Ca2PtCuAl4 (Amm2) was studied in r2SCAN, where its interband ε2 (3 eV) equals 13 and its interband ε2 (5 eV) equals 4.5.